DFT results

Formula  Space group  System  Method  Remark  Principal component of A(¹⁷O) with the smallest absolute value [MHz]  Intermediate-magnitude principal value of the ¹⁷O hyperfine tensor [MHz]  ¹⁷O principal hyperfine coupling constant (largest in magnitude) [MHz]  Core-polarisation term of the isotropic ¹⁷O HFCC [MHz]
monoclinic zirconium oxide  -  F–Al complex (F(O)–Al(Zr)), charge +1, spin 1/2, on the O site with 3 Zr at a mean 2.09 Å, about C1 symmetry, nucleus: O with 1 Al at 1.93 Å and 3 Zr at 2.24 to 2.77 Å, 2.38 Å from the atom with the most spin  hybrid DFT (HSE06)  a lower, rearranged state exists  -1.75  -2.01  -100  28.0
HfZrO₄ (hafnium zirconate)  Pc, No. 7  H–Mg complex (Hᵢ–Mg(Hf)), polar orthorhombic phase, Hf and Zr in alternate (001) planes, charge 0, spin 1/2, about C1 symmetry, nucleus: O with 2 Zr at 2.05 to 2.14 Å and 1 Hf at 2.15 Å, 2.78 Å from the atom with the most spin  hybrid DFT (HSE06)  this charge is never the stable one  -1.15  -1.25  -13.8  3.29
alpha-Al2O3  R-3c  Os on Al's site, charge +3, spin 1, about C1 symmetry, nucleus: O with 1 Os at 1.84 Å and 3 Al at 1.94 to 2.19 Å, 1.84 Å from the atom with the most spin  hybrid DFT (HSE06)  -  6.04  7.62  -25.1  7.57